| crystal | system | method | remark | result |
|---|---|---|---|---|
| amorphous indium zinc oxide with an atomic In:Zn ratio of 5:1 | Zn atom (bonded to 4 O; 3.84 Å from the defect) at an O vacancy holding one H (charge -1; as H on metal; the missing O was bonded to 4 In; nearest metals In at 1.9 Å, In at 2.0 Å, In at 2.3 Å, In at 2.9 Å and Zn at 3.7 Å) | HSE06 on r2SCAN geometries | such values missed their lab check; a learned potential made the glass; it may ionize in a larger cell; metals trap two of the electrons, and in HSE06 such forms are almost never as stable as charge +1 | C_Q (e²qQ/h) of ⁶⁷Zn 24.3 MHz |
| GaN | Ga-site vacancy adjacent to Mg substituting for Ga, spin-polarized, total moment 2 μB at charge state -2 and 1 μB at charge state -3 | r2SCAN | the pair isn't bound at some charges; such energies were too low in their lab check | classical (Franck-Condon) emission energy for radiative electron capture at charge -2 0.18 eV; vertical absorption energy for exciting an electron from the defect at charge -3 to the conduction band 1.03 eV; vertical emission energy for recombination of a valence band hole with the defect in charge state -3 1.33 eV; Franck-Condon photoionization energy for hole release from charge -2 2.19 eV |